Q: What does HSE06 give for SiTe₂ (I4̄2d) (uniaxial [001] strain of +0.8%)?
A: The theoretical E_gap is 1.75 eV.